Calculated properties

Sn2CGe [Cm] was studied in DFT (r2SCAN), where its mean distance from the Sn site to its first shell of neighbours equals 2.263 Å.